First-principles data

Formula; Space group; System; Method; Remark; Result
Ge-doped polar orthorhombic (Pca2_1) ZrO2 with Ge on 3.12% of the cation sites and uncompensated vacancies on 3.12% of the O sites; -; stress-free, one quasi-random Zr31GeO62 cell, uniform polarization reversal with oxygen crossing the cation planes, through Pbcm; r²SCAN+rVV10; -; "mean anion shift relative to the cation sublattice 0.727 Å; effective charge of an anion over its travel -2.06 e"
a-SiO2 (4.1 Si-CH3/nm²); -; "C atom (in a molecule with no bond to the surface; bonded to 2 C and Si) of intact adsorbed SiPh(OMe)3, coverage 0.69 per nm²"; r²SCAN ΔSCF on r²SCAN+rVV10 geometries; "its lab check passed, but had no case like this; one small patch, and a learned potential made the glass"; binding energy E_b of the carbon 1s level with respect to the vacuum level of the surface without adsorbates (calibrated to one measured line) 288.71 eV
originally adsorbate-free amorphous InGaZnO4 following an uptake of 1.7 HCl per nm²; -; 1.16 nm² cell; r²SCAN+rVV10; "a rebuilt layer, which a real surface needn't reach; from a provisional projection; one patch of a glass that a learned potential made"; "mean ICOHP in the starting surface of the gallium–oxygen back bonds that remain intact, surface Ga subsequently bonded to 1 added Cl -5.54 eV; back-bond strength as mean ICOHP after modification, intact Ga–O bonds of surface Ga bonded to 1 added Cl -5.92 eV"
ZrSiO4 glass; -; reaction Zr-O + H2O → Zr-OH + H-O of one molecule with one Zr-O bond, at one 2.02 Å bond picked for a low product, with the attacked Zr bonded to 6 O, and the leaving O to 3 Zr at angles of 92° and 159° to the bond; rev-vdW-DF2 on r²SCAN+rVV10 geometries; "barely checked against measurements; a learned potential made the glass; other bonds change too; probably about 0.2 eV too low, to judge by coupled cluster on molecules; the search is unsure in glasses with a metal; includes the molecule's move from another atom, where it may react more easily; the attacked bond doesn't fully break; a higher saddle may lie on the way"; reaction barrier measured from the molecule's most stable state beside the bond 1.84 eV
AlI3 on Al/Ir-terminated IrAl(110) in the presence of preadsorbed chlorine (7.8 × 10¹⁴ atoms/cm²); -; 1.02 nm² cell; r²SCAN+rVV10//rev-vdW-DF2; "the same calculation in rev-vdW-DF2 missed its lab check on clean surfaces; the layer rearranges into a higher form than its reference, and a lower one may exist; it may split as it lands; it binds differently on the clean surface"; E_ads − E_ads(clean surface), positive if weaker 2.65 eV
loss of neutral SH on electron ionization of gas-phase Ta(SH) to leave Ta⁺ and 2 free electrons; -; -; CCSD(T)//ωB97X-D3(BJ); "not checked against measurements; a ground state's spin is unsure; an atom's spin-orbit lowering may be too small"; thermodynamic threshold energy at 0 K 10.87 eV
yttrium- and hydrogen-doped tetragonal Hf0.5Zr0.5O2 (space group P42/nmc) with Y on 3.12% of the cation sites and H on 1.56% of the anion sites; -; stress-free, one quasi-random Zr16Hf15YO63H cell; r²SCAN+rVV10; not checked against measurements; average high-frequency dielectric constant ε_∞ 4.93
interstitial hydrogen close to the interface of a-HfO2 on 1L WS2; -; 0.4 Å into the monolayer WS2 from interface 2, bonded to 1 O at charge +1, bonded to 1 Hf at charge -1; HSE06+D3(BJ); "one site in one model; a metastable level; this method missed its lab check"; "trap level E_t(0/-1) measured from E_V of the WS2 monolayer 0.92 eV; transition level below conduction band of monolayer WS2 (0/-1) 1.15 eV; 0/-1 CTL referenced to the VBM of amorphous HfO2 2.27 eV; (0/-1) charge transition level below the CBM of amorphous HfO2 3.29 eV"
TiSi2(131) surface step CH3NCH(ad) → CH3NC(ad) + H(ad) (Strukturbericht C54, Si/Ti-terminated, cell edges a < b < c); -; -; harmonic transition-state theory on rev-vdW-DF2; this method missed its lab check on barriers; "lg(k_fwd/s⁻¹) at 200 °C 7.5; lg(k_fwd/s⁻¹) at 300 °C 8.7; lg(k_fwd/s⁻¹) at 400 °C 9.5; log10 of the reverse rate constant in s⁻¹ at 300 °C, per site at unit coverages 10.3"
the Σ9 (114)[1-10] symmetric tilt grain boundary in diamond-cubic C; -; -; r²SCAN; "from thin grains and few k-points, so it can be tenths of an eV off; a lower structure may exist; the cell has a built-in field"; "highest occupied state energy referenced to the bulk valence-band maximum -0.45 eV; lowest empty level relative to the bottom of the bulk conduction band -0.40 eV"
gas-phase dissociation ZrEtCl → ZrCl + C2H5; -; -; ωB97M-V//ωB97X-D3(BJ); "not checked against measurements; a ground state's spin is unsure"; BDE at 0 K 2.96 eV
Ta (tantalum); Im-3m; substitutional P on the Ta site at the 1/2⟨111⟩ edge dislocation, Burgers vector 1/2⟨111⟩, line along ⟨112⟩, glide plane (110), one defect per 8.0 Å of line; GGA-PBEsol; -; "nearest-neighbor distance of P at the dislocation core 2.46 Å; Löwdin Q(P), core site -0.08 e; distance of the lowest-energy site from the dislocation core centre 1.2 Å; excess Voronoi cell volume at its preferred segregation site in the solute-free core -3.2 %"